First-principles data

When ordered In0.25Ga0.75As [P3m1] is calculated with r²SCAN (remark: doubtful: the cell and its end members may not have kept one structure), the energy of mixing from InAs and GaAs in the P63mc structure is 26.21 meV/atom.